Computed values

tetragonal (P4mm) PbTiO$_{3}$(001) sandwiched between short-circuited Al(001) electrodes, 16 cation planes thick, ending in TiO2 below and PbO above, fcc Al strained to fit the film, abrupt single-domain model, polarized away from the top interface, planes counted from the interface that the polarization points away from; r2SCAN+rVV10 (remark: not checked against measurements; an electrode reconstructed); N(E$_{F}$) in cation plane 13 0.0087 per eV per cation; N(E$_{F}$) in cation plane 14 0.86 per eV per cation; N(E$_{F}$) in cation plane 15 0.032 per eV per cation; N(E$_{F}$) in cation plane 16 0.69 per eV per cation